First-principles data

PET-OMat-S (machine-learned potential) run on NbHf2AlO8 (space group I-4) finished: volume = 10.8 Å^3/atom
LDA run on Pt2BaTe3 (space group P41212) finished: computed electronic band gap = 0.64 eV